{"formula": "LiNi₂IO₆", "sg": "R3, No. 146", "case": "neutral I monovacancy (VI), 40-atom supercell", "xc": "mTASK", "remark": "doubtful", "highest spin moment of any atom [μ_B]": 1.936}
{"formula": "Mg3MnN3", "sg": "P-3", "xc": "mTASK", "highest spin moment of any atom [μ_B]": 2.210}
{"formula": "LaIrSbO₆", "sg": "P312, No. 149", "xc": "HSE06", "highest spin moment of any atom [μ_B]": 0.618}
{"formula": "ZnTe₂V₂O₁₀", "sg": "P1̄, No. 2", "case": "neutral O monovacancy (v_O) (site 1 of 5), 30-atom supercell", "xc": "HSEsol", "remark": "doubtful: differences from other cells or methods may come from unequal k-meshes, smearings or other settings", "highest spin moment of any atom [μ_B]": 0.782}
{"formula": "Mo₂VSe₂Te₄", "sg": "P3m1, No. 156", "xc": "TM", "highest spin moment of any atom [μ_B]": 1.092}
{"formula": "K₂PuCl₆", "sg": "C2/m, No. 12", "xc": "HSE06", "highest spin moment of any atom [μ_B]": 4.246}
{"formula": "Ca₃MgO₄", "sg": "Pmmm, No. 47", "case": "N dopant on an O site (NO) (site 2 of 3), site fraction 1/16", "xc": "r2SCAN", "remark": "doubtful", "highest spin moment of any atom [μ_B]": 0.797}
{"formula": "TiVO₄", "sg": "Pmma, No. 51", "case": "(100) slab, 7.6 Å thick layer", "xc": "PBEsol", "remark": "doubtful: the result may have an error that comes from the set-up or the analysis", "highest spin moment of any atom [μ_B]": 0.862}
{"formula": "Tl₂ReCl₆", "sg": "Fm3̄m, No. 225", "case": "(111) slab, 5.6 Å thick layer", "xc": "PBEsol+SOC", "remark": "not the ground state", "highest spin moment of any atom [μ_B]": 2.164, "largest orbital moment magnitude on any atom [μ_B]": 0.080}
{"formula": "KFeAgF₆", "sg": "C2, No. 5", "xc": "r2SCAN", "highest spin moment of any atom [μ_B]": 4.069}
{"formula": "TiSn₂Pt₂Se₁₀", "sg": "P3m1, No. 156", "case": "Nb dopant on a Pt site (NbPt) (site 1 of 2), site fraction 1/6", "xc": "rVV10", "highest spin moment of any atom [μ_B]": 0.422}
{"formula": "Cs₄CdFeF₈", "sg": "Cmmm, No. 65", "xc": "SCAN", "highest spin moment of any atom [μ_B]": 3.698}
{"formula": "NaMnSi₂O₆ clinopyroxene", "xc": "HISS", "highest spin moment of any atom [μ_B]": 3.509}
{"formula": "ZnN₂H₄Te", "sg": "P2₁, No. 4", "case": "neutral H monovacancy (VH) (site 3 of 4), 32-atom supercell", "xc": "HSE06", "remark": "doubtful: differences from other cells or methods may come from unequal k-meshes, smearings or other settings", "highest spin moment of any atom [μ_B]": 0.261}
{"formula": "KGdTe₂", "sg": "R3̄m, No. 166", "xc": "TASK", "highest spin moment of any atom [μ_B]": 6.785}
{"formula": "Cs4RhO4", "sg": "I4/m", "xc": "PBEsol", "remark": "not the ground state", "highest spin moment of any atom [μ_B]": 1.367}
{"formula": "V₃GaO₈", "sg": "Cm, No. 8", "xc": "PBE0", "highest spin moment of any atom [μ_B]": 0.999}
{"formula": "gamma-MnO₂", "sg": "C2/m, No. 12", "case": "(001) slab, 19.6 Å thick layer", "xc": "r2SCAN", "remark": "not the ground state", "highest spin moment of any atom [μ_B]": 2.684}
{"formula": "SrNiF4", "sg": "Cmc21", "case": "(010) surface, 14.3 Å film", "xc": "r2SCAN", "remark": "not the ground state", "highest spin moment of any atom [μ_B]": 1.755}
{"formula": "CsNdHgSe3", "sg": "Cmcm", "xc": "PBEsol+SOC", "remark": "doubtful", "highest spin moment of any atom [μ_B]": 2.920, "largest orbital moment magnitude on any atom [μ_B]": 1.957}
{"formula": "MnPd₅Ni₆", "sg": "Pmm2, No. 25", "xc": "PBEsol", "highest spin moment of any atom [μ_B]": 3.285}
{"formula": "RbCrF₆", "sg": "R3̄, No. 148", "xc": "rMS-RPBEl", "highest spin moment of any atom [μ_B]": 0.976}
{"formula": "K2Na2SSe", "sg": "P4mm", "case": "As substituting for S, 1 in 4", "xc": "LDA", "remark": "doubtful: differences from other cells or methods may come from unequal k-meshes, smearings or other settings", "highest spin moment of any atom [μ_B]": 0.307}
{"formula": "4H-SiC", "sg": "P63mc", "case": "Ag substituting for Si (site 1 of 2), 6.25% Ag", "xc": "PBEsol+D3(BJ)", "highest spin moment of any atom [μ_B]": 0.166}